We ran DFT-LDA on ordered In$_{0.5}$AlGa$_{0.5}$S$_3$ (R3) (+1.2% biaxial strain in the (11-20) plane) and found that its a-axis lattice constant is 6.183 Å, its cell length c is 16.73 Å, its volumetric mass density is 3.917 g/cm^3, its average nearest-neighbor distance ⟨d$_{NN}$⟩ is 2.388 Å, its shortest center-to-vertex distance in the Al coordination polyhedron is 2.360 Å and its first-shell Al bond distance (max.) is 2.482 Å. We ran SCAN on PbSi4C5 (R3m) (remark: doubtful: it includes the strain energy of another functional's geometry) and found that its E$_{form}$ is 0.22 eV/atom. When ramsdellite manganese(IV) oxide (Pnma) (+3% biaxial strain in the (001) plane) is calculated with DFT (PBE), the net magnetic moment μ is 0.00 μB/atom. When ordered Al$_{0.5}$In$_{0.5}$ (P4/mmm) is calculated with PET-OMat-S (machine-learned potential) (remark: doubtful: it relaxed to a cell whose proportions differ from the given one's by over 8%), the volume is 22.1 Å3/atom. We ran DFT (PBE) on PbGe2SiTe5 (Cm) and found that its mean first-shell distance ⟨R⟩ for the Te site is 2.708 Å. We ran DFT (PBE) on ZnCuRh$_4$O$_8$ (F$\bar{4}$3m) and found that its a-axis lattice constant is 8.617 Å, its volumetric mass density is 6.939 g/cm^3, its average nearest-neighbor distance ⟨d$_{NN}$⟩ is 2.040 Å, its shortest center-to-vertex distance in the Zn coordination polyhedron is 2.019 Å and its first-shell Zn bond distance (max.) is 2.019 Å. When MgIn$_2$TiO$_6$ (P4/mmm) is calculated with PW91, the DOS within ~0.2 eV of E$_F$ is 0.229 states/eV per atom. When GeSi$_2$O$_6$ (C2) (-1% uniaxial strain along [001]) is calculated with PET-OMAD-S (machine-learned potential), the volume is 13.0 Å3/atom.